Calculated properties

Crystal; System; Theory; Remark; Result
SiMe3(NHSiMe3) adsorbed on fluorinated bixbyite Y2O3(111), with 3.1 bridging F per nm²; coverage 0.52 per nm², intact; RPBE-D3//r2SCAN+rVV10; not checked against measurements; ΔE_ads (negative means binding) -1.04 eV
Co(iPr-amd)2 adsorbed on Co/Si-terminated CoSi(100) precovered with 3.8 I per nm²; 1.56 nm² cell, iPr-amd: N,N'-diisopropylacetamidinate; optB88-vdW//rev-vdW-DF2; "the same calculation in rev-vdW-DF2 missed its lab check on clean surfaces; the search may have missed a lower arrangement of the layer"; binding energy to the surface (negative if bound) -2.40 eV
Co(CO)₃(NO) adsorbate on the Si termination of CoSi₂(111) with an existing CH₃ adlayer (5.4 CH₃ nm⁻²); supercell area of 1.12 nm²; r2SCAN+rVV10//rev-vdW-DF2; "the same calculation in rev-vdW-DF2 missed its lab check on clean surfaces; the surface itself rearranges"; binding energy to the surface (negative if bound) -1.14 eV
NH₂ on the bare gold (111) surface; intact molecule, surface coverage 0.86 nm^-2; RPBE; "the same calculation in r2SCAN+rVV10 missed its lab check; the real surface's reconstruction is left out"; ΔE_ads (negative means binding) -1.32 eV
CH3OH adsorbed on Ru(0001) precovered with 5.9 Cl per nm²; 1.02 nm² cell; RPBE//rev-vdW-DF2; the same calculation in rev-vdW-DF2 missed its lab check on clean surfaces; "binding energy to the surface (negative if bound) -0.16 eV; ΔE_ads relative to the clean surface (positive = weaker adsorption) -0.03 eV"
acetic acid adsorbed on GaAs(110), with one OH on each top Ga and one H on each top As; intact molecule, surface coverage 0.74 nm^-2; rev-vdW-DF2//r2SCAN+rVV10; "not checked against measurements; the surface is metastable, as it has a lower form"; ΔE_ads (negative means binding) -0.87 eV
CH₃CHNCH₃ adsorbate on Al/Cu-terminated η2-CuAl(001) slab (axes b < c < a); -; r2SCAN+rVV10//rev-vdW-DF2; the same calculation in rev-vdW-DF2 missed its lab check; "binding energy to the surface (negative if bound) -1.80 eV; ΔEf (vs. CH₄(g), NH₃(g), H₂(g)) 2.11 eV"
iPrOH adsorbed on bare Pd(111); coverage 0.95 per nm², intact; r2SCAN+rVV10; this method missed its lab check; ΔE_ads (negative means binding) -0.95 eV
Si₂Cl₆ adsorbate on the Si termination of NiSi₂(111) with an existing CH₂CHCH₂ adlayer (5.2 CH₂CHCH₂ nm⁻²); supercell area of 1.15 nm²; RPBE//rev-vdW-DF2; "the same calculation in rev-vdW-DF2 missed its lab check on clean surfaces; the surface itself rearranges; the layer has a lower arrangement that the search missed; the search may have missed a lower arrangement of the layer"; "binding energy to the surface (negative if bound) 0.45 eV; ΔE_ads relative to the clean surface (positive = weaker adsorption) 0.07 eV"
MoO2Br2 adsorbed on Si-terminated tetragonal MoSi2(112) precovered with 7.3 H per nm²; 1.24 nm² cell; RPBE//rev-vdW-DF2; "the same calculation in rev-vdW-DF2 missed its lab check on clean surfaces; the surface itself rearranges; the layer rearranges into a higher form than its reference, and a lower one may exist"; binding energy to the surface (negative if bound) -0.87 eV
O₃/4H-SiC(11-20) (bare); intact molecule, surface coverage 0.93 nm^-2; rev-vdW-DF2//r2SCAN+rVV10; "the same calculation in r2SCAN+rVV10 missed its lab check; at best metastable, as a reacted form is lower in r2SCAN+rVV10"; ΔE_ads (negative means binding) -4.21 eV
(CH₃)₃CNH₂ adsorbate on Rh(111) precovered with acetylacetonate (acac) at an areal density of 1.9 nm⁻²; 1.57 nm² cell, acac: acetylacetonate; optB88-vdW//rev-vdW-DF2; the same calculation in rev-vdW-DF2 missed its lab check on clean surfaces; binding energy to the surface (negative if bound) -1.48 eV
HCl on Cl-precovered (7.2 Cl/nm²) Ru/Si-terminated CsCl-type RuSi(110); supercell area of 0.97 nm²; r2SCAN+rVV10//rev-vdW-DF2; "the same calculation in rev-vdW-DF2 missed its lab check on clean surfaces; an adsorbed state may be short-lived"; binding energy to the surface (negative if bound) -0.45 eV
trisilylamine adsorbed on aminated monoclinic HfO2(001), with 3.8 bridging NH2 and 3.8 bridging OH per nm²; intact molecule, surface coverage 0.95 nm^-2; r2SCAN+rVV10; "not checked against measurements; the surface is metastable, as it has a lower form"; ΔE_ads (negative means binding) -0.76 eV
CHF3 adsorbed on Si(111), with one CH3 on each top Si atom; coverage 0.87 per nm², intact; HSE06-D3//r2SCAN+rVV10; not checked against measurements; ΔE_ads (negative means binding) -0.13 eV
ZrCl₄ on an AlN(0001) slab with OH on three out of four top Al atoms and H₂O on the others; intact molecule, surface coverage 1.00 nm^-2; r2SCAN+rVV10; "not checked against measurements; partly dissociated, with a bond stretched by over 18%; the slab has an unscreened polarization field; the surface is metastable, as it has a lower form; a bond of the surface opens"; ΔE_ads (negative means binding) -2.20 eV